DFT results

In-Ga-Zn oxide (amorphous, 1:3:6 metal atomic ratio), random atom, defect-free / r2SCAN ΔSCF (remark: not checked against measurements; a learned potential made the glass) / O 1s BE shift vs. the defect-free film's O mean (highest of 32 sites): 0.78 eV / 1σ width of the O 1s core-level shift (CLS) distribution for 32 sites: 0.42 eV / O 1s XPS binding energy shift from the oxygen average of the defect-free film, mean of the 4 sites coordinated to 2 Ga and 1 Zn: 0.36 eV / O 1s XPS binding energy shift from the oxygen average of the defect-free film, mean of the 3 sites coordinated to 1 Ga and 2 Zn: -0.16 eV / O 1s XPS binding energy shift from the oxygen average of the defect-free film, mean of the 5 sites coordinated to 1 Ga and 3 Zn: 0.07 eV / site-averaged O 1s CLS in 1 In + 1 Ga + 2 Zn coordination (6 sites, site BE minus mean O BE in the defect-free film): 0.04 eV
indium zinc oxide (amorphous, 1 In per 2 Zn), O atom (of a hydroxyl; neighbours Zn at 2.00 Å (which has 4 O), In at 2.17 Å (6 O), In at 2.24 Å (6 O); H at 1.020 Å; 1.02 Å from the defect) at interstitial H (charge +1; as a hydroxyl; nearest metals Zn at 2.3 Å, Zn at 2.4 Å, In at 2.4 Å, Zn at 2.4 Å and In at 2.8 Å) / r2SCAN ΔSCF (remark: a learned potential made the glass; without the cell's charged background, about 0.2 eV higher per unit of positive charge) / EB(O 1s) − ⟨EB(O 1s, defect-free film)⟩: 1.23 eV
baddeleyite (zirconia), vacant Zr site adjacent to an interstitial H atom, charge -3, atom: O with 3 Zr at 2.04 to 2.17 Å, 2.4 Å from the defect / PBEsol ΔSCF on r2SCAN geometries (remark: such values missed their lab check) / O 1s XPS chemical shift vs. the equivalent site in the defect-free crystal: -1.17 eV / ΔEB(O 1s) relative to the perfect-crystal O site average: -0.95 eV
In-Ga-Zn oxide (amorphous, 2:2:1 metal atomic ratio), O atom (neighbours Ga at 1.81 Å (which has 4 O), Zn at 2.00 Å (5 O), In at 2.15 Å (6 O), In at 2.51 Å (6 O)), defect-free, quenched sample 8 / HSE06 ΔSCF on r2SCAN geometries (remark: not checked against measurements; a learned potential made the glass) / EB(O 1s) − ⟨EB(O 1s, defect-free film)⟩: -0.14 eV
SiO2 on Si0.75Ge0.25(001) biaxially strained to the Si lattice constant, O atom (bonded to 2 Si at 1.61 to 1.67 Å with an angle of 137°; 2.8 Å from the defect's centre; 0.7 Å into the amorphous SiO2 from the interface) at interstitial H (charge -1; 3.3 Å into the amorphous SiO2 from the interface) in a stack / r2SCAN ΔSCF on HSE06 geometries (remark: atoms' shifts narrowly missed their lab check; one small model of the interface; the alloy is an ordered stand-in; a bond of the stack has broken) / ΔBE(O 1s) vs. the interior mean of defect-free amorphous SiO2: -1.62 eV
adsorbate-free Al(111), O atom (bonded to H and C, and to Al of the surface) of intact adsorbed acetic acid, coverage 0.91 per nm² / RPBE ΔSCF on r2SCAN+rVV10 geometries (remark: not checked against measurements) / O 1s BE shift (adsorbate-free surface WF added, ref. O bound to H and C in AcOH gas): -3.01 eV
ordered Hf0.5Zr0.5O2 in No. 7, Si at the Hf position, polar orthorhombic phase, Hf and Zr in alternate (001) planes, charge 0, atom: O with 1 Si at 1.62 Å, 1 Hf at 2.28 Å and 1 Zr at 2.30 Å, 1.6 Å from the defect / HSE06 ΔSCF on r2SCAN geometries (remark: such values missed their lab check) / O 1s XPS chemical shift vs. the equivalent site in the defect-free crystal: 1.20 eV / ΔEB(O 1s) relative to the perfect-crystal O site average: 0.96 eV
a-Al2O3 between two TaN(001) contacts (4.8 extra O/nm²), O atom (bonded to 3 Al at 1.81 to 1.86 Å; 5.1 Å into the amorphous Al2O3 from the electrode's outer plane) in a stack / PBEsol ΔSCF on r2SCAN geometries (remark: atoms' shifts narrowly missed their lab check; one small model of the interface; the stack has a lower, rebuilt form; the shift's zero is unsure by a few tenths of an eV) / O 1s binding energy shift relative to the average in amorphous Al2O3 at 3 to 5.5 Å from the metal: 0.12 eV / initial-state component of the O 1s BE shift (vs. mean BE 3–5.5 Å from the metal in a-Al2O3): 0.14 eV / electronic relaxation contribution to the O 1s BE shift vs. the average over oxygen atoms 3 to 5.5 Å from the metal in amorphous Al2O3: -0.02 eV
wurtzite zinc oxide in No. 186, Y at the Zn position, charge +1, atom: O with 3 Zn at 2.00 Å and 1 Y at 2.15 Å, 2.2 Å from the defect / r2SCAN ΔSCF (remark: such values missed their lab check) / O 1s core-level shift relative to the perfect crystal: 0.55 eV / O 1s initial-state CLS vs. defect-free bulk: 0.50 eV / core-hole screening component of the oxygen 1s XPS chemical shift vs. the defect-free crystal: 0.05 eV
Si(001)-supported HfO2/SiO2 containing La dopants, O atom (bonded to 2 Si at 1.64 to 1.70 Å with an angle of 128°; 3.2 Å from the defect's centre; 1.4 Å into the amorphous SiO2 from the Si/SiO2 interface at the channel's upper face) at a Si dangling bond (backed by three Si) (charge -1; 0.4 Å into the Si from the Si/SiO2 interface at the channel's upper face) in a stack / r2SCAN ΔSCF on HSE06 geometries (remark: atoms' shifts narrowly missed their lab check; one small model of the interface) / ΔBE (O 1s, same atom, with defect minus without): -0.46 eV
bare W(110), O atom (bonded to H and C, and to W of the surface) of intact adsorbed HCOOH, coverage 0.88 per nm² / RPBE ΔSCF on r2SCAN+rVV10 geometries (remark: not checked against measurements) / O 1s BE shift (adsorbate-free surface WF added, ref. O bound to H and C in HCOOH gas): -2.60 eV
amorphous InGaZnO4 with a low mass density of 4.75 g cm⁻³, O atom (neighbours Zn at 1.86 Å (which has 3 O), Zn at 1.90 Å (4 O), In at 2.16 Å (6 O); 2.95 Å from the defect) at an O vacancy holding one H (charge -1; as H on metal; the missing O was bonded to 1 In and 2 Ga; nearest metals Ga at 1.6 Å, Ga at 1.8 Å, In at 2.3 Å, Zn at 3.2 Å and Zn at 3.2 Å) / LAK ΔSCF on r2SCAN geometries (remark: not checked against measurements; a learned potential made the glass; metals trap two of the electrons, and in HSE06 such forms are almost never as stable as charge +1; without the cell's charged background, about 0.2 eV higher per unit of positive charge) / EB(O 1s) − ⟨EB(O 1s, defect-free film)⟩: -0.60 eV
gallium zinc oxide (amorphous, 2 Ga per 1 Zn), O atom (neighbours Ga at 1.86 Å (which has 5 O), Ga at 1.90 Å (5 O), Zn at 2.00 Å (5 O)), defect-free, quenched sample 1 / LAK ΔSCF on r2SCAN geometries (remark: not checked against measurements; a learned potential made the glass) / EB(O 1s) − ⟨EB(O 1s, defect-free film)⟩: -0.77 eV
amorphous Al2O3 bearing 7.2 OH groups per square nanometer, O atom (bonded to C, and to Al of the surface) of intact adsorbed HCOOH, coverage 0.90 per nm² / r2SCAN ΔSCF on r2SCAN+rVV10 geometries (remark: not checked against measurements; one small patch, and a learned potential made the glass; the surface is metastable, as it has a lower form; at best metastable, as a reacted form is lower) / O 1s core-electron binding energy shift (ΔCEBE) relative to O bound to C in an isolated HCOOH molecule: 0.00 eV / initial-state term of ΔEB(O 1s) relative to O attached to C in HCOOH gas: 1.25 eV / final-state term of ΔBE(O 1s) vs. gas-phase HCOOH (reference O bonded to C): -1.25 eV
amorphous In-Ga-Zn oxide (In:Ga:Zn = 3:1:1), O atom (neighbours Zn at 1.92 Å (which has 4 O), Zn at 1.94 Å (4 O), Zn at 1.96 Å (4 O), In at 2.17 Å (6 O); 2.98 Å from the defect) at an O vacancy (charge 0; the missing O was bonded to 2 In and 2 Zn; nearest metals In at 1.7 Å, Zn at 2.1 Å, In at 2.2 Å, Zn at 2.6 Å and Ga at 3.2 Å) / LAK ΔSCF on r2SCAN geometries (remark: not checked against measurements; a learned potential made the glass) / EB(O 1s) − ⟨EB(O 1s, defect-free film)⟩: 0.09 eV
SiO2 on (1-100) GaN, O atom (bonded to 1 Si at 1.59 Å and 1 Ga at 1.79 Å with an angle of 121°; 0.7 Å into the amorphous SiO2 from the interface) in a stack / r2SCAN ΔSCF on HSE06 geometries (remark: atoms' shifts narrowly missed their lab check; one small model of the interface) / O 1s binding energy shift relative to the average inside the amorphous SiO2: -1.39 eV